Calculated properties

formula & system & theory & remark & result \\
\hline
initially bare α-Al2O3(0001), then modified (O replaced by 2 Cl: 2.9 per nm²) & recoil ejection of AlCl from the surface, kick along the outward normal to the group fragment of 1 Al and 1 Cl as a whole, which has 2 Al-O and 2 Al-Cl bonds to the surface and whose Al lies 1.64 Å below the highest atom, 1.37 nm² cell at 0 K, one trajectory after a recoil of 9.496 eV, the departing fragment being the kicked atoms with any ligands that hung on them, less any that have broken away & r2SCAN molecular dynamics & may be off, as the trajectory didn't conserve energy well & Δz of the departing fragment at 9.61 fs 0.51 Å; Δz of the departing fragment at 21.25 fs 1.04 Å; Δz of the departing fragment at 34.69 fs 1.56 Å; Δz of the departing fragment at 48.77 fs 2.04 Å; Δz of the departing fragment at 64.82 fs 2.53 Å; Δz of the departing fragment at 84.37 fs 3.06 Å \\
fluorinated m-HfO$_2$(001) (7.6 bridging F nm⁻²) & recoil ejection of Hf from the surface, kick 50° from the outward normal at a random open azimuth to the Hf atom, which has 4 Hf-O and 2 Hf-F bonds to the surface and lies 1.13 Å below the highest atom, 1.06 nm² cell at 0 K, one trajectory after a recoil of 36.23 eV, the departing fragment being the kicked atoms with any ligands that hung on them, less any that have broken away & r2SCAN molecular dynamics & may be off, as the trajectory didn't conserve energy well & Δz of the departing fragment at 13.06 fs 0.52 Å; Δz of the departing fragment at 25.58 fs 1.01 Å; Δz of the departing fragment at 39.04 fs 1.52 Å; Δz of the departing fragment at 53.55 fs 2.01 Å; Δz of the departing fragment at 71.32 fs 2.53 Å; Δz of the departing fragment at 92.56 fs 3.02 Å \\